Computed values

Crystal; Case; Functional; Result
Si(110) surface with each topmost Si atom bonded to one H atom; "etch step (*Si)(*SiH)SiF2 + H2O2(g) → (*SiH)SiF2(OH) + *Si(OH) (H2O2 breaking the Si-Si back bond; once the site has reacted with 1 HF), 1.25 nm² cell"; r²SCAN+rVV10; "zero-point energy term in the adsorption energy of the pre-reaction complex 0.05 eV; ΔZPE_rxn (separated reactants → product) 0.06 eV"
clean GaAs(110); "reaction Zn(C2H5)2(g) → ZnC2H5* + C2H5* (dissociative adsorption; ZnC2H5 goes to the As atom and C2H5 to the Ga atom) at two bonded surface atoms (bare Ga and bare As), 1.35 nm² cell"; r²SCAN+rVV10; "ZPE shift of the initial-state adsorption energy (before reaction) 0.00 eV; change in zero-point energy from the separated reactants to the product 0.02 eV"
bare MgO film surface, (100) orientation; reaction ZnEt2 → ZnEt* + Et* (dissociative adsorption), 1.41 nm² cell; r²SCAN+rVV10; ZPE shift of the initial-state adsorption energy (before reaction) -0.01 eV
unmodified (101̄0) surface of B4-type (wurtzite) ZnO; ligand transfer O* + TaF5 → O-TaF4* + F*, which hands F to a top Zn atom (originally bonded to 3 O), 1.34 nm² cell; r²SCAN+rVV10; "zero-point energy change upon adsorption prior to reaction 0.03 eV; ΔE_ZPE for the reaction, from isolated reactants to product 0.02 eV"